Computed values

GeSiO4 (I-4), In substituting for Si, under +2.25% of biaxial strain in the (001) plane, 1 in 4; PBE; a-axis lattice constant: 5.161 Å; unit-cell parameter c: 7.741 Å; mean distance between the dopant and its 4 nearest neighbours: 2.035 Å
Cu1 O2 Zn1 (R3m), point defect In_Zn, x_In = 25%; r2SCAN; a-axis lattice constant: 3.256 Å; mean distance between the dopant and its 4 nearest neighbours: 2.063 Å; ΔV_atom/V_atom: 4.883 %
Fe2 Se1 Te1 (11-20) (P-6m2), 5.8 Å thin film; PBE; DOS within ~0.2 eV of EF: 0.958 states/eV per atom; spin polarisation near the Fermi level: -45.09 %; maximum site-projected spin moment: 1.670 μB
HfZrSe3Te (P3m1), neutral Hf-on-Zr antisite, 24-atom cell; r2SCAN+D3(BJ); DOS within ~0.4 eV of EF: 0.157 states/eV per atom
Gd1 Tl3 (111) (Pm-3m), 5.5 Å thin film; MACE-MPA-0 (machine-learned potential); surface energy per unit area: 0.52 J/m2
Ag3Cu3Sn2 (Pm); SevenNet-0 (machine-learned potential); bulk elastic modulus: 85 GPa
α-PbO; LDA; elastic constant C44: 20.21 GPa
2H-MoTe2 (P6_3/mmc), 2D sheet, N = 2 layers; r2SCAN; VBM depth below vacuum: 5.01 eV; vs experiment: MoTe2 (P63/mmc): ionisation energy 4.9 eV ((0001) face, photoemission)